Formula & Symmetry & System & Method & Remark & Result \\
\hline
CrFe5Pd2 & I4/mmm & - & rVV10 & doubtful & lowest optical phonon frequency at Γ (imaginary shown as negative) 113.1 cm⁻¹ \\
Co2AuSn & P4/mmm & +1% biaxial strain in the (100) plane & DFT-PBEsol & - & lowest optical phonon frequency at Γ (imaginary shown as negative) 88.28 cm⁻¹ \\
C2H7ClN4O5 & P2_1/c & at 2 GPa & HSE06+D3(BJ) & - & lowest optical phonon frequency at Γ (imaginary shown as negative) 59.85 cm⁻¹ \\
Cd5HgS5Se & Cm & - & Stillinger-Weber (force field) & - & lowest optical phonon frequency at Γ (imaginary shown as negative) 67.73 cm⁻¹ \\
Ta2Mo3 & I4/mmm & - & DFT-HSE06 & - & lowest optical phonon frequency at Γ (imaginary shown as negative) 84.53 cm⁻¹ \\
Hf3Zr2WN6 & P3m1 & - & PET-OMAD-S (machine-learned potential) & - & lowest optical phonon frequency at Γ (imaginary shown as negative) 60.52 cm⁻¹ \\
Ba6Zn2AgIn3 & Immm & - & PET-OMat-S (machine-learned potential) & - & lowest optical phonon frequency at Γ (imaginary shown as negative) 26.95 cm⁻¹ \\
Ti2Cu2Co2ZnAl & P-4m2 & - & DFT-PBEsol & - & lowest optical phonon frequency at Γ (imaginary shown as negative) 92.49 cm⁻¹ \\
Zr8W & I4/mmm & - & PET-OMAD-S (machine-learned potential) & - & lowest optical phonon frequency at Γ (imaginary shown as negative) -46.37 cm⁻¹ \\
Ag2AlBiO4 & P2/m & - & DFT-PBEsol & - & lowest optical phonon frequency at Γ (imaginary shown as negative) 44.69 cm⁻¹; average high-frequency dielectric constant 6.812; directionally averaged long-wavelength refractive index 2.610 \\
CsGeSbBr6 & P312 & - & DFT-PBEsol & - & lowest optical phonon frequency at Γ (imaginary shown as negative) 15.79 cm⁻¹; average high-frequency dielectric constant 3.947; directionally averaged long-wavelength refractive index 1.987 \\
Pt2AgIn4 & R-3m & - & DFT-HSE06 & - & lowest optical phonon frequency at Γ (imaginary shown as negative) 51.98 cm⁻¹ \\
NbVO5 & P4/nmm & - & PET-MAD-S 1.6 (machine-learned potential) & - & lowest optical phonon frequency at Γ (imaginary shown as negative) -48.04 cm⁻¹ \\
YRh2GaGe & P4/nmm & - & MACE-MPA-0 (machine-learned potential) & - & lowest optical phonon frequency at Γ (imaginary shown as negative) 50.07 cm⁻¹ \\
AgZnNbO4 & I-4 & - & CHGNet 0.3.0 (machine-learned potential) & - & lowest optical phonon frequency at Γ (imaginary shown as negative) 42.10 cm⁻¹ \\
La2Ir3CuGa4 & P-4m2 & - & PET-OMat-S (machine-learned potential) & - & lowest optical phonon frequency at Γ (imaginary shown as negative) 16.66 cm⁻¹ \\
Np & P4/nmm & +1% biaxial strain in the (001) plane & DFT-r2SCAN & - & lowest optical phonon frequency at Γ (imaginary shown as negative) 83.05 cm⁻¹ \\
HfV2CrC4 & R3m & - & SevenNet-l3i5 (machine-learned potential) & - & lowest optical phonon frequency at Γ (imaginary shown as negative) 93.97 cm⁻¹ \\
NbS2 & - & isolated sheet, +2% uniaxial strain in its plane, at right angles to a shortest lattice vector, other dimensions held & GFN1-xTB (tight binding) & - & lowest optical phonon frequency at Γ (imaginary shown as negative) 104.0 cm⁻¹ \\
NbVNi4 & Pmmn & - & PET-OMat-S (machine-learned potential) & - & lowest optical phonon frequency at Γ (imaginary shown as negative) 99.63 cm⁻¹ \\
γ-ZrH & P42/mmc & +1.6% biaxial strain in the (001) plane, other dimensions held & DFT-r2SCAN & - & lowest optical phonon frequency at Γ (imaginary shown as negative) 145.8 cm⁻¹ \\
ZnCdSi2As4 & I-4 & - & DFT-PBEsol & - & lowest optical phonon frequency at Γ (imaginary shown as negative) 56.53 cm⁻¹ \\
Ni2AgSn & Ama2 & - & SevenNet-l3i5 (machine-learned potential) & - & lowest optical phonon frequency at Γ (imaginary shown as negative) 44.46 cm⁻¹ \\
BaScGa2O6 & R-3 & - & MACE-MPA-0 (machine-learned potential) & - & lowest optical phonon frequency at Γ (imaginary shown as negative) 63.95 cm⁻¹ \\
SrAg4Zn & P-6m2 & - & DFT-PBEsol & - & lowest optical phonon frequency at Γ (imaginary shown as negative) 55.45 cm⁻¹ \\
LiHfPtGa & F-43m & - & MACE-MPA-0 (machine-learned potential) & - & lowest optical phonon frequency at Γ (imaginary shown as negative) 147.1 cm⁻¹ \\
BaLuTe2Br & P4/mmm & - & PET-MAD-S 1.6 (machine-learned potential) & - & lowest optical phonon frequency at Γ (imaginary shown as negative) -39.55 cm⁻¹ \\
Ti2TaNbNi2Ga10 & I4/mmm & - & DFT-PBEsol & - & lowest optical phonon frequency at Γ (imaginary shown as negative) 31.08 cm⁻¹ \\
Hf2MoPb & P4/mmm & - & DFT-PBEsol & - & lowest optical phonon frequency at Γ (imaginary shown as negative) 85.38 cm⁻¹ \\
FePtAuCu & I-4m2 & - & MACE-MPA-0 (machine-learned potential) & - & lowest optical phonon frequency at Γ (imaginary shown as negative) 84.61 cm⁻¹ \\
NaLiPb2Cl6 & R3 & - & MACE-MPA-0 (machine-learned potential) & - & lowest optical phonon frequency at Γ (imaginary shown as negative) 50.04 cm⁻¹ \\
RaMgSbH & P3m1 & - & DFT-PBEsol & - & lowest optical phonon frequency at Γ (imaginary shown as negative) 80.89 cm⁻¹ \\